Computed values

When a (001)-oriented surface of CoSc5S4 (cobalt scandium sulfide) in I4/m is calculated with PET-MAD, on structures that it relaxed and DFT didn't (remark: on (001), next to Co and Sc), the energy of NH3's fragments side by side by a learned potential, which relaxed the structures is -2.33 eV. When Bi12Hf9Te16 (bismuth hafnium telluride) in P-3 is calculated with r2SCAN+rVV10, the bulk modulus is 31 GPa.